[SOGGA11] LaY2ScP4 (Imma), -2.25% biaxial strain in the (001) plane, other dimensions held: E_strain = 15.93 meV/atom, mean in-plane stress σ∥ (positive = tensile) = -4.783 GPa
[GGA-PBEsol] AgCuInGaSe4 (I-4), +3% biaxial strain in the (100) plane, other dimensions held: E_strain = 16.25 meV/atom, mean in-plane stress σ∥ (positive = tensile) = 3.462 GPa